With r2SCAN, we obtain for Pt2MoSe4STe [P1] (remark: doubtful: it includes the strain energy of another functional's geometry) a mixing enthalpy with respect to Cm MoPt2Se5Te and Cm MoPt2S5Te of -0.854 meV per atom.